With HSE06 ΔSCF on r²SCAN geometries, we obtain for an O atom (neighbours Ga at 1.87 Å (which has 4 O), Zn at 1.90 Å (4 O), In at 2.10 Å (5 O)) in amorphous InGaZnO4 (defect-free, quenched sample 2) (remark: not checked against measurements; a learned potential made the glass) an O 1s chemical shift in binding energy, referenced to the average of all O sites in the defect-free film of -0.06 eV.